First-principles data

## LaZrCo2Si2 (space group P-3m1), (0001) in-plane biaxial strain of -2%
SevenNet-l3i5 (machine-learned potential) results
remark: without LO-TO splitting
ω_max(Γ): 307 cm⁻¹

## Mg4Rh3Ni (space group R-3m)
PET-OMat-S (machine-learned potential) results
remark: without LO-TO splitting
ω_max(Γ): 313 cm⁻¹

## MgB (space group R-3m)
PBEsol results
remark: without LO-TO splitting
ω_max(Γ): 626 cm⁻¹

## K2CdCl2Br2 (space group I4/mmm)
PET-OMat-S+D3(BJ) (machine-learned potential) results
remark: without LO-TO splitting
ω_max(Γ): 259 cm⁻¹